Computed values

orthorhombic Rb<sub>2</sub>Se<sub>3</sub> (Cmc2<sub>1</sub>), (110) facet, top layer Rb, then Se and Se, from the bulk band edges by HSE06 => E<sub>vac</sub> − E<sub>CBM</sub> 2.9 eV
monoclinic Sr<sub>2</sub>PtIrO<sub>6</sub> (C2/m), (110) facet, top layer Pt, then O, from the bulk band edges by r2SCAN => E<sub>vac</sub> − E<sub>CBM</sub> 4.4 eV
monoclinic La<sub>2</sub>NiScO<sub>6</sub> (P2<sub>1</sub>/c), (111) facet, top layer 4 O, then O, from the bulk band edges by r2SCAN+U => E<sub>vac</sub> − E<sub>CBM</sub> 5.1 eV
tetragonal AgCuAl<sub>2</sub>Se<sub>4</sub> (I-42m), (103) facet, top layer a half-occupied layer of Ag, then Se, from the bulk band edges by HSE06 => E<sub>vac</sub> − E<sub>CBM</sub> 3.9 eV
orthorhombic BaFeN<sub>2</sub> (Cmce), (010) facet, top layer Fe, then 2 N, from the bulk band edges by r2SCAN => E<sub>vac</sub> − E<sub>CBM</sub> 3.6 eV
SrAl2Te2Se2 (Cccm), (011) surface, ending in TeSe over SrAl2, from the bulk band edges by HSE06 => E<sub>vac</sub> − E<sub>CBM</sub> 3.3 eV
orthorhombic CaYCuS<sub>3</sub> (Cmcm), (001) facet, top layer a half-occupied layer of CaCuS, then S, from the bulk band edges by r2SCAN => E<sub>vac</sub> − E<sub>CBM</sub> 3.5 eV
CoSbS (P213), (100) surface, ending in SbS over Co, from the bulk band edges by r2SCAN => E<sub>vac</sub> − E<sub>CBM</sub> 4.4 eV
Sn3GeTe4 (R3m), (11-20) surface, ending in half a plane of Sn2Te2 over SnGeTe2, from the bulk band edges by r2SCAN+rVV10 => E<sub>vac</sub> − E<sub>CBM</sub> 3.9 eV
In2O(PO4) (P-1), (001) surface, ending in O over In, from the bulk band edges by r2SCAN => E<sub>vac</sub> − E<sub>CBM</sub> 3.7 eV
orthorhombic Eu<sub>2</sub>PdH<sub>4</sub> (Pnma), (100) facet, top layer a half-occupied layer of Eu<sub>2</sub>H<sub>2</sub>, then Eu, 3 H, Pd, Pd, 3 H, Eu and Eu<sub>2</sub>H<sub>2</sub>, from the bulk band edges by HSE06 (remark: The ionisation energy lies outside the usual range, so it may be wrong) => E<sub>vac</sub> − E<sub>CBM</sub> 0.8 eV
monoclinic La<sub>2</sub>CrO<sub>6</sub> (C2/c), (310) facet, top layer O, then 4 O, from the bulk band edges by HSE06 => E<sub>vac</sub> − E<sub>CBM</sub> 4.1 eV
GeAsP (P21), (001) surface, ending in As over P, from the bulk band edges by r2SCAN+rVV10 => E<sub>vac</sub> − E<sub>CBM</sub> 4.4 eV
MgCdSn2P4 (I-4), (101) surface, ending in half a plane of P over Mg, from the bulk band edges by HSE06 => E<sub>vac</sub> − E<sub>CBM</sub> 3.4 eV
anatase TiO2 (I41/amd), (101) surface, ending in O over Ti, from the bulk band edges by r2SCAN => E<sub>vac</sub> − E<sub>CBM</sub> 5.1 eV [measured: TiO2 (anatase, I41/amd): electron affinity = 3.9 eV]
inverse perovskite Ca<sub>3</sub>PbO, (111) facet, top layer a half-occupied layer of O, then Ca<sub>3</sub>Pb, from the bulk band edges by r2SCAN => E<sub>vac</sub> − E<sub>CBM</sub> 3.2 eV
tetragonal BaDy<sub>2</sub>PdO<sub>5</sub> (P4/mbm), (100) facet, top layer Dy, then 2 O, from the bulk band edges by HSE06 (remark: 4f levels left out) => E<sub>vac</sub> − E<sub>CBM</sub> -0.1 eV
rhombohedral GaCr(BO<sub>3</sub>)<sub>2</sub> (R-3), (11-20) facet, top layer O, then 2 O, from the bulk band edges by r2SCAN+U => E<sub>vac</sub> − E<sub>CBM</sub> 4.0 eV
CuNb3O8 (P21/c), (10-2) surface, ending in O over CuO, from the bulk band edges by r2SCAN => E<sub>vac</sub> − E<sub>CBM</sub> 5.6 eV
monoclinic CoCr<sub>2</sub>Se<sub>4</sub> (C2/m), (110) facet, top layer Se, then Cr, from the bulk band edges by HSE06 => E<sub>vac</sub> − E<sub>CBM</sub> 4.5 eV
orthorhombic BaCrF<sub>5</sub> (P2<sub>1</sub>2<sub>1</sub>2<sub>1</sub>), (001) facet, top layer 2 F, then BaF, from the bulk band edges by r2SCAN+U => E<sub>vac</sub> − E<sub>CBM</sub> 2.0 eV
Ag2InGaS4 (I-4), (101) surface, ending in Ag over S, from the bulk band edges by r2SCAN => E<sub>vac</sub> − E<sub>CBM</sub> 4.7 eV
Gd11Y5O24 (C2), (110) surface, ending in GdO2 over Y2O2, GdO2, GdO3, 2 Gd and GdO3, from the bulk band edges by HSE06 => E<sub>vac</sub> − E<sub>CBM</sub> 0.5 eV
monoclinic Ba<sub>2</sub>FeO<sub>4</sub> (P2<sub>1</sub>/c), (001) facet, top layer Ba, then O, from the bulk band edges by r2SCAN+U => E<sub>vac</sub> − E<sub>CBM</sub> 2.5 eV